First-principles data

| Compound | Case | Functional | Remark | Result |
|---|---|---|---|---|
| an extra La atom in amorphous Al2O3 | charge +3, Fermi level at mid-gap, mean over cells' lowest sites | r2SCAN+rVV10 on r2SCAN geometries | not checked against measurements; a learned potential made the glass; the glass settled further in some cells | E_sol vs. bulk La -3.25 eV; solution energy relative to a free La atom -7.47 eV |
| vacancy-compensated Sr-doped Hf0.5Zr0.5O2 (monoclinic, P21/c) with 6.25% Sr on cation sites and 3.12% vacancies on O sites | in-plane lattice fixed to the polar phase's (111) plane at +2% biaxial strain, most stable orientation of this phase, one Hf15Zr15Sr2O62 special quasirandom structure | r2SCAN+rVV10 | - | mean qB(Sr) 1.60 e; mean qB(Hf) 2.71 e; mean qB(Zr) 2.67 e; mean qB(O) -1.35 e |